formula & symmetry & case & method & remark & result \\
\hline
SnGeBi4Se8 & C2/m & - & HSE06@PBE & doubtful: the step to a band edge, which was taken from another method's bands, may not hold here & calculated bandgap 0.5 eV \\
Na2YSe2F & Cmmm & - & DFT-PBEsol & - & cell volume per atom 24 A^3/atom \\
M'-type yttrium tantalate & - & (100)-plane biaxial strain: -1.5% & MACE-MPA-0 (machine-learned potential) & - & strain energy E_s 4.357 meV atom⁻¹; average in-plane stress (σ_xx + σ_yy)/2 (tensile > 0) -3.767 GPa \\
trigonal ordered Ga₀.₈₇₅Al₀.₁₂₅As & P3m1 & - & DFT-PBE & - & calculated direct band gap 0.632 eV \\
Cd3ZnSSe3 & Pm & +2.4% biaxial strain in the (001) plane, other dimensions held & DFT-PBE & - & calculated bandgap 0.5 eV \\
α-gallium phosphate & P3₁21 & shear strain of +4.5% between the [1-100] and [0001] directions & r²SCAN+D3(BJ)-ATM & - & strain energy E_s 3.041 meV atom⁻¹; σ_shear 1.732 GPa \\
cubic K₂Te (potassium telluride) & Fm-3m & - & revPBE & - & calculated direct band gap 2.392 eV \\
triclinic Sr₂CrN₃ & P-1 & at 3 GPa & MS2 & doubtful & harmonic average of the effective mass of holes over crystal directions 2.501 m₀ \\
Hf2TiC2N & P-3m1 & - & DFT-PBEsol & - & DOS near E_F (about ±0.2 eV) 0.179 states/eV per atom; orientationally averaged unscreened plasma frequency 5.170 eV; bare in-plane plasma frequency ω_p,ab 5.682 eV; free-carrier plasma energy in the c direction 3.950 eV; ρ_0λ averaged over transport directions 14.92 10⁻¹⁶ Ω m²; bulk resistivity × MFP, basal plane 12.38 10⁻¹⁶ Ω m² \\
K2CdHgCl6 & P4/mmm & at 4.5 GPa & DFT-PBEsol & - & cell volume per atom 25 A^3/atom \\
CuZn5O6 & P3m1 & +2.25% shear strain between [11-20] and [0001] & DFT-PBEsol & - & magnetization M 0.0 μB per atom \\
InAlAsSb & P3m1 & - & DFT (LDA) & - & cell volume per atom 28 A^3/atom \\